crystal, space group, case, method, remark, result, experiment
SnGe3Si2N8, Pm, +1.6% uniaxial strain along [010], PBEsol, doubtful, direction-averaged hole mass mh (harmonic mean) 1.788 m0, -
AlFeBi2O6, #146, +2% biaxial strain in the (0001) plane, PBEsol, not the ground state; doubtful, direction-averaged hole mass mh (harmonic mean) 4.254 m0, -
In2AlGaO6, Cm, +1.5% biaxial strain in the (001) plane, PBEsol, doubtful, direction-averaged hole mass mh (harmonic mean) 4.934 m0, -
CdSnO3, C2/m, -2% biaxial strain in the (001) plane, PBE, doubtful, direction-averaged hole mass mh (harmonic mean) 2.139 m0, -
GaScYN3, #156, -0.75% biaxial strain in the (0001) plane, PBE, -, "direction-averaged hole mass mh (harmonic mean) 0.660 m0; energy difference ΔE with respect to the unstrained lattice 1.847 meV per atom; average in-plane normal stress (+ tensile, − compressive) -3.163 GPa", -
ZnCdMgO3, #156, +2% biaxial strain in the (11-20) plane, PBEsol, -, "direction-averaged hole mass mh (harmonic mean) 1.068 m0; energy difference ΔE with respect to the unstrained lattice 6.853 meV per atom; average in-plane normal stress (+ tensile, − compressive) 5.260 GPa", -
ordered SnSe1.25S0.75, #8, -, PBE+D3(BJ), -, direction-averaged hole mass mh (harmonic mean) 0.769 m0; modulus of rigidity (Hill average) 20.82 GPa; aggregate Young's modulus Y (VRH) 51.96 GPa; Poisson's ratio (Voigt–Reuss–Hill average) 0.248, -
ordered GaAs0.75P0.25, #8, -, PBEsol, -, direction-averaged hole mass mh (harmonic mean) 0.127 m0, -
Rb3As5O9, #157, -, LDA, -, direction-averaged hole mass mh (harmonic mean) 1.823 m0, -
NaSbS2, #166, -, PBEsol, doubtful, direction-averaged hole mass mh (harmonic mean) 0.698 m0, -
half-Heusler LiZnAs, F-43m, -, PBE, -, direction-averaged hole mass mh (harmonic mean) 0.102 m0; modulus of rigidity (Hill average) 40.50 GPa; aggregate Young's modulus Y (VRH) 97.30 GPa; elastic modulus C11 101.0 GPa; elastic modulus C12 30.87 GPa, -
Sn2CaPbO6, #123, -, PBE, doubtful, direction-averaged hole mass mh (harmonic mean) 1.597 m0, -
Ta2AgLaO7, #119, "-3% uniaxial strain along [110], other dimensions held", PBEsol, doubtful, direction-averaged hole mass mh (harmonic mean) 2.792 m0, -
lithium niobate-type TiMgO3, -, -, mBJ, -, direction-averaged hole mass mh (harmonic mean) 2.696 m0, -
CaSe2, I4/mmm, -, r2SCAN, -, direction-averaged hole mass mh (harmonic mean) 0.622 m0, -
LiF, -, +0.8% uniaxial strain along [001], WC, doubtful, direction-averaged hole mass mh (harmonic mean) 2.521 m0, -
Cd3PbTe4, #160, -, PBE, -, direction-averaged hole mass mh (harmonic mean) 0.639 m0, -
AuRhRb4C4, #164, -, PBEsol, doubtful, direction-averaged hole mass mh (harmonic mean) 0.828 m0, -
Sr2AlNbO6, P4/mmm, -3% biaxial strain in the (100) plane, PBEsol, doubtful, direction-averaged hole mass mh (harmonic mean) 1.221 m0, -
Ge5SiN8, Pm, -1% uniaxial strain along [010], PBEsol, doubtful, direction-averaged hole mass mh (harmonic mean) 3.800 m0, -
AlGaO3, #8, -, PBEsol, -, direction-averaged hole mass mh (harmonic mean) 3.810 m0, -
TiZrPb2O6, #99, -, AM05, -, direction-averaged hole mass mh (harmonic mean) 0.521 m0, -
TiMg2SiO6, #146, -2.4% uniaxial strain along [11-20], PBEsol, doubtful, direction-averaged hole mass mh (harmonic mean) 1.826 m0, -
Ba2TiSnO6, Amm2, -, GLLB-SC, doubtful, direction-averaged hole mass mh (harmonic mean) 1.423 m0, -
Mg3Zn4O7, R3m, R3m order with 29% unlike pairs, PBEsol, -, direction-averaged hole mass mh (harmonic mean) 0.819 m0, -
ZnSn5O6, #8, -, LDA, -, direction-averaged hole mass mh (harmonic mean) 0.933 m0, -
wurtzite AlSb, #186, +1% biaxial strain in the (11-20) plane, GLLB-SC, -, direction-averaged hole mass mh (harmonic mean) 0.252 m0, "unstrained AlSb (zincblende, F-43m): hole mass 0.4 m_e (300 K)"
NaO3F, #198, -, PBEsol, -, direction-averaged hole mass mh (harmonic mean) 5.141 m0; modulus of rigidity (Hill average) 10.42 GPa; aggregate Young's modulus Y (VRH) 27.82 GPa; elastic modulus C11 36.64 GPa; elastic modulus C12 23.77 GPa, -
alarsite (AlAsO4), -, -, LDA, doubtful, direction-averaged hole mass mh (harmonic mean) 3.805 m0, -
ordered Sc0.5In0.5N, #123, -1.5% uniaxial strain along [001], optB88-vdW, doubtful: the gap is so narrow that the bands may be inverted, direction-averaged hole mass mh (harmonic mean) 0.593 m0, -
BN, #187, -, LDA, doubtful, direction-averaged hole mass mh (harmonic mean) 0.896 m0, -
ordered CdS0.5Se0.5, #24, -1% biaxial strain in the (001) plane, r2SCAN, -, "direction-averaged hole mass mh (harmonic mean) 0.302 m0; energy difference ΔE with respect to the unstrained lattice 0.898 meV per atom; average in-plane normal stress (+ tensile, − compressive) -0.452 GPa", -